Simulation summary

Crystal  Space group  System  Method  Remark  Energy of substitution [eV]
VSn3S4Te4  P3m1, No. 156  S-site As (As(S)) (site 4 of 4), 1 out of 12  HSE06+D3(BJ)  doubtful  1.64
H6AlO4Br  C2/c  S substituting for Br, 1 in 4  BEEF-vdW  doubtful: it includes the strain energy of another functional's geometry  2.77